Calculations on Pb2SrCs2Se4 (space group C2/m) with vdW-DF-cx yield a hole conductivity effective mass (directional harmonic mean) of 1.026 m_0.
Calculations on Cs2SrMnI4Br2 (space group I4/mmm) with DFT (PBEsol) yield a hole conductivity effective mass (directional harmonic mean) of 0.818 m_0, a highest phonon frequency at q = 0 for the cell used in the calculation of 185.7 cm-1 and a highest spin magnetic moment among all atomic sites of 4.399 Bohr magnetons.
Calculations on ZnCdRb2F6 (space group Fm-3m) with AM05 (remark: doubtful) yield a hole conductivity effective mass (directional harmonic mean) of 1.067 m_0.
With DFT (PBEsol), we obtain for Ba2Ca2BiTe2Br (space group I4/mmm) a hole conductivity effective mass (directional harmonic mean) of 0.254 m_0, an isotropic shear modulus μ (Hill approximation) of 17.63 GPa, a modulus of elasticity (Hill average) of 44.09 GPa, an elastic stiffness coefficient c11 of 78.89 GPa, an elastic stiffness coefficient c12 of 9.80 GPa and an elastic stiffness coefficient c13 of 8.29 GPa.
Calculations on PdSrO3 (space group P6322) with DFT (r2SCAN) yield a hole conductivity effective mass (directional harmonic mean) of 2.646 m_0.
Calculations on Ag2CuRbTeSe (space group Cm) with DFT-LDA yield a hole conductivity effective mass (directional harmonic mean) of 0.410 m_0, an isotropic shear modulus μ (Hill approximation) of 11.22 GPa, a modulus of elasticity (Hill average) of 28.34 GPa, a highest phonon frequency at q = 0 for the cell used in the calculation of 310.3 cm-1, an energy relative to the composition-weighted average of RbCu3TeSe and RbAg3TeSe in their P3m1 forms of -5.068 meV per atom and a ν (Hill average) of 0.264.
With DFT (PBEsol), we obtain for Ca2AlVO6 (space group Fm-3m) (remark: doubtful) a hole conductivity effective mass (directional harmonic mean) of 1.046 m_0.
Calculations on Al3PAs2 (space group P3m1) with LAK yield a hole conductivity effective mass (directional harmonic mean) of 0.390 m_0.
Calculations on GaCuC4PN3 (space group R3m) with DFT (PBEsol) (remark: doubtful) yield a hole conductivity effective mass (directional harmonic mean) of 2.984 m_0.
Calculations on YGaInP3 (space group P63mc) with r2SCAN+rVV10 yield a hole conductivity effective mass (directional harmonic mean) of 0.378 m_0.
Calculations on MgCa2O3 (space group P-3m1) with rSCAN yield a hole conductivity effective mass (directional harmonic mean) of 0.932 m_0.
With DFT (r2SCAN), we obtain for PdP2S6 (space group Pmna) a hole conductivity effective mass (directional harmonic mean) of 0.872 m_0 and a highest phonon frequency at q = 0 for the cell used in the calculation of 617.6 cm-1.
Calculations on TaS2H (space group R3m) with r2SCAN+D3(BJ) yield a hole conductivity effective mass (directional harmonic mean) of 0.869 m_0.
Calculations on MgCdZn2Te3S (space group Cm) with PBEsol+D3(BJ) yield a hole conductivity effective mass (directional harmonic mean) of 0.226 m_0.
Calculations on PbAuNaSe2 (space group P2/c) with DFT (r2SCAN) yield a hole conductivity effective mass (directional harmonic mean) of 0.496 m_0.
Calculations on Ga2SeSTe (space group Cc) with DFT (PBEsol) yield a hole conductivity effective mass (directional harmonic mean) of 0.431 m_0, a highest phonon frequency at q = 0 for the cell used in the calculation of 351.5 cm-1 and an energy relative to the composition-weighted average of Ga2Se2Te and Ga2S2Te in their I41md forms of -0.272 meV per atom.